DFT results

We ran DFT (r2SCAN) on a silver dopant on a ruthenium site (site 2 of 3) in Ru5Rh2Al7 (P2/m) (1 in every 10 substituted) and found that its energy of substitution is 0.63 eV.
We ran hybrid DFT (HSE06) on the (10-10) facet of Li3LaAs2 (P-3m1) (slab thickness = 14.9 Å) and found that its CBM depth below vacuum is 3.41 eV.
We ran r2SCAN+rVV10 on a boron dopant on a silicon site in Cs2CoSiO4 (Cmc21) (1 in every 4 substituted) and found that its calculated largest gap near E_F is 0.721 eV and its calculated energy gap between occupied and unoccupied states is 0.117 eV.
When the (100) facet of Ni4GeSi (Pmn21) (slab thickness = 5.6 Å) is calculated with hybrid DFT (HSE06), the calculated electronic band gap is 0.00 eV.
When the (110) surface of LiCl (F-43m) (3.8 Å film) is calculated with hybrid DFT (HSE06), the ionization potential (IP) is 8.79 eV.
When the (10-10) facet of Sr2Zn6Ga3 (P-62m) (slab thickness = 13.3 Å) is calculated with DFT-PBEsol, the surface formation energy is 0.78 J/m^2.
We ran r2SCANh on AgInSe2 (Fdd2) and found that its calculated electronic band gap is 0.99 eV. In experiments on AgInSe2 (chalcopyrite, I-42d), the band gap is 1.24 eV (direct).
We ran r2SCAN+D3(BJ)-ATM on a gallium dopant on a tin site in Cu2HgSnSSe3 (Cm) (1 in every 4 substituted) and found that its energy of substitution is -0.62 eV.
We ran hybrid DFT (HSE06) on an antimony dopant on a silicon site in Ga2SiS (I-42d) (doped with 25% antimony) and found that its calculated largest gap near E_F is 1.710 eV and its calculated energy gap between occupied and unoccupied states is 0.000 eV.
When the (11-20) facet of Ni3Cu2Ga (P-3m1) (slab thickness = 7.9 Å) is calculated with HSE12s (remark: doubtful: it includes the strain energy of another functional's geometry), the surface formation energy is 1.65 J/m^2.
We ran DFT (r2SCAN) on copper at a substitutional site in hcp gold (P63/mmc) (1 in every 36 substituted) and found that its ⟨d⟩ from the doped site to its 12 NNs is 2.863 Å and its relative change in volume per atom is -0.834 %.
We ran HISS on Te substituting for S (site 2 of 4) in HgZn2S3 (R3) (1 in 24) and found that its calculated largest gap near E_F is 2.466 eV and its calculated energy gap between occupied and unoccupied states is 2.466 eV.
We ran hybrid DFT (HSE06) on a neutral Ga vacancy (next to 3 Pt) in Zr2PtPdGa2 (P-6m2) (36-atom cell, from the pure elements) (remark: doubtful: it includes the strain energy of another functional's geometry) and found that its ΔE_f is 2.74 eV.
We ran DFT (r2SCAN) on a neutral O interstitial in Ba6HfO8 (Fm-3m) (30-atom cell, from the pure elements) and found that its ΔE_f is -0.46 eV.
We ran DFT-PBEsol on a neutral chlorine self-interstitial in FrIBrCl (R3m) (32-atom supercell, referenced to the pure elements) and found that its ΔE_f is 0.84 eV.
We ran DFT-PBEsol on a (111) surface slab of AuGa2 (approximately 10 Å thick) (remark: doubtful) and found that its E_vac − E_F is 4.29 eV.
We ran DFT-PBEsol on a hafnium dopant on a dysprosium site in RbDyO2 (R-3m) (1 in every 7 substituted) and found that its density of electronic states g(E) within roughly 0.4 eV on either side of the Fermi level is 0.944 states/eV per atom, its spin polarization around the Fermi energy is -99.93 %, its net spin magnetisation per cell is 29 μ_B and its largest atomic spin magnetic moment is 4.711 μ_B.
When a copper dopant on an iron site in WFeCo2 (P4/mmm) (1 in every 8 substituted) is calculated with hybrid DFT (HSE06), the density of electronic states g(E) within roughly 0.4 eV on either side of the Fermi level is 0.317 states/eV per atom.
When Ta9ReSi17 (C2) is calculated with SG4, the density of electronic states g(E) within roughly 0.4 eV on either side of the Fermi level is 0.364 states/eV per atom.
We ran r2SCAN+SOC on the (100) facet of CaHf2Ir2 (I4/mmm) (slab thickness = 6.6 Å) and found that its density of electronic states g(E) within roughly 0.2 eV on either side of the Fermi level is 0.741 states/eV per atom.
When the (100) surface of Na4InBr5 (I4/m) (19.2 Å film) is calculated with DFT (LDA) (remark: doubtful: it includes the strain energy of another functional's geometry), the surface formation energy is 0.26 J/m^2.
We ran DFT (r2SCAN) on the (100) facet of LaIrSbO (P4/nmm) (slab thickness = 12.6 Å) and found that its density of electronic states g(E) within roughly 0.2 eV on either side of the Fermi level is 0.262 states/eV per atom.
We ran DFT-PBEsol on Hf4CN3 (P4/mmm) and found that its ΔE_f is -1.69 eV atom⁻¹.
When an iridium dopant on a nickel site in ZrNi2Si2 (I4/mmm) (1 in every 10 substituted) is calculated with DFT-PBEsol, the density of electronic states g(E) within roughly 0.4 eV on either side of the Fermi level is 0.569 states/eV per atom.
We ran DFT (r2SCAN) on the (110) facet of caesium hexafluorotitanate (Cs2TiF6) (Fm-3m) (slab thickness = 12.7 Å) and found that its ionization potential (IP) is 8.66 eV.
When Mg4La2PtAg (Amm2) is calculated with hybrid DFT (HSE06), the density of electronic states g(E) within roughly 0.2 eV on either side of the Fermi level is 0.431 states/eV per atom.
We ran EAM (force field) on Co2AgAl (P3m1) (remark: without LO-TO splitting) and found that its highest phonon wavenumber at q = 0 (without LO–TO splitting) is 294 cm^-1.
We ran r2SCAN+D3(BJ) on a phosphorus dopant on a selenium site in Ta3WS6Se2 (Imm2) (1 in every 4 substituted) and found that its lattice constant a is 3.315 Å, its unit-cell edge length b is 24.37 Å, its c is 5.744 Å, its ⟨d⟩ from the doped site to its 3 NNs is 2.441 Å and its relative change in volume per atom is -1.049 %.
We ran DFT (LDA) on the (100) surface of ScNiCu (Cmcm) (3.9 Å film) and found that its calculated electronic band gap is 0.00 eV.
We ran SevenNet-0 (machine-learned potential) on a nickel dopant on a cobalt site (14-fold site) in Co5Al6 (C2/m) (1 in every 15 substituted) and found that its energy of substitution is -0.13 eV.
We ran DFT (LDA) on Sc2Ru3Al (Cmmm) and found that its density of electronic states g(E) within roughly 0.2 eV on either side of the Fermi level is 0.875 states/eV per atom.
We ran r2SCAN+rVV10 on a bismuth dopant on a vanadium site in MgVO3 (Cmcm) (1 in every 8 substituted) and found that its net spin magnetisation per cell is 6 μ_B and its largest atomic spin magnetic moment is 0.808 μ_B.